1. tetragonal CuGaSi$_{2}$Sr [#119], (100) slab, 4.3 Å thick: GGA-PBEsol E$_{surf}$ 0.95 J/m²
2. Y2PdAs2 [P63mc]: GGA-PBEsol atomic volume 21.2 Å³ per atom
3. monoclinic NiS$_{4}$V$_{2}$ [#12], (001) slab, 10.4 Å thick: HSEsol work function φ 5.34 eV
4. cubic Co$_{8}$Mn$_{3}$Si$_{5}$ [#221], neutral cobalt vacancy, supercell size: 32 atoms: GGA-PBEsol N(E) within ~0.4 eV of E$_{F}$ 0.377 states/eV per atom, spin polarisation of the electronic states near the Fermi level 44.87 %, total magnetization of the cell 31 Bohr magnetons, max. atomic spin moment m$_{s}$ 3.065 Bohr magnetons